Calculated properties

bixbyite dysprosium oxide, oxygen-site nitrogen; r2SCAN (remark: 4f moments left out); unpaired-electron count n_unp at a net charge of +4: 1; N site-projected magnetic moment inside the PAW augmentation sphere, defect charge +4: 0.49 μ_B